Computed values

Formula  Space group  Functional  Result
rhombohedral Al$_{2}$Li$_{3}$  R-3m  r2SCAN meta-GGA  density 1.54 g/cm³; energy above competing phases -8 meV/atom; cohesive energy 2.58 eV/atom; states at Fermi level 0.19 per eV per atom
tetragonal Al$_{4}$Fe$_{3}$Mn  P4/mmm  r2SCAN meta-GGA  density 5.34 g/cm³; energy above competing phases 27 meV/atom; cohesive energy 4.19 eV/atom
tetragonal PaInO$_{4}$  I4$_{1}$/amd  r2SCAN meta-GGA  density 9.14 g/cm³; energy above competing phases 54 meV/atom; cohesive energy 6.32 eV/atom
tetragonal NdMn2Ge2  I4/mmm  r2SCAN meta-GGA  density 6.98 g/cm³; energy above competing phases -121 meV/atom; states at Fermi level 0.45 per eV per atom
monoclinic Ru$_{18}$Sc$_{26}$Li$_{9}$  Cm  MS2  density 5.16 g/cm³; states at Fermi level 0.55 per eV per atom
Hf9W4B  P63/mmc  r2SCAN meta-GGA  density 14.47 g/cm³; energy above competing phases 12 meV/atom; cohesive energy 6.98 eV/atom; states at Fermi level 0.54 per eV per atom
tetragonal Cd$_{4}$Te$_{2}$SeS  I-4  r2SCAN+rVV10  density 5.57 g/cm³; energy above competing phases 14 meV/atom; cohesive energy 2.64 eV/atom
tetragonal CoFe$_{3}$  P4/mmm  r2SCAN meta-GGA  density 8.23 g/cm³; energy above competing phases 4 meV/atom; cohesive energy 4.80 eV/atom; states at Fermi level 0.31 per eV per atom
monazite-type NdAsO$_{4}$  -  r2SCAN meta-GGA  density 5.89 g/cm³; energy above competing phases 9 meV/atom
tetragonal Nb$_{5}$Te$_{2}$  I4/mmm  r2SCAN+rVV10  density 8.09 g/cm³; energy above competing phases 19 meV/atom; cohesive energy 5.83 eV/atom; states at Fermi level 0.89 per eV per atom
tetragonal CdAg$_{2}$GeSe$_{4}$  I-4  r2SCAN meta-GGA  density 5.62 g/cm³; energy above competing phases -1 meV/atom; cohesive energy 2.98 eV/atom
monoclinic WCoPb$_{2}$O$_{6}$  C2/m  r2SCAN+U  density 9.78 g/cm³; energy above competing phases 19 meV/atom
rhombohedral Al$_{9}$Sr$_{5}$  R-3m  r2SCAN meta-GGA  density 3.21 g/cm³; energy above competing phases -1 meV/atom; cohesive energy 3.25 eV/atom; states at Fermi level 0.42 per eV per atom
trigonal AlCo$_{2}$Si$_{2}$  P-3m1  DFT (PBEsol)  density 5.55 g/cm³; energy above competing phases 32 meV/atom; states at Fermi level 0.29 per eV per atom
monoclinic CrCu$_{16}$Sr$_{7}$O$_{24}$  Cm  r2SCAN meta-GGA  density 5.48 g/cm³; energy above competing phases 85 meV/atom; cohesive energy 4.51 eV/atom
ScSbO4  P2/c  r2SCAN meta-GGA  density 5.48 g/cm³; energy above competing phases -87 meV/atom; cohesive energy 5.55 eV/atom